Computed values

## CInTi2 MAX phase, r2SCAN-optimized geometry
HSE06 + Boltzmann transport with a constant mean free path results
remark: not checked against measurements
transverse Lorentz-force magnetoresistance Δρ/ρ (mean over three axes, B × MFP = 100 T nm): 0.85 %
transverse Lorentz-force magnetoresistance Δρ/ρ (mean over three axes, B × MFP = 1000 T nm): 36 %
relative resistivity change from orbital motion in a longitudinal magnetic field, averaged over three axes at Bℓ = 100 T nm: 0.10 %
relative resistivity change from orbital motion in a longitudinal magnetic field, averaged over three axes at Bℓ = 1000 T nm: 1.8 %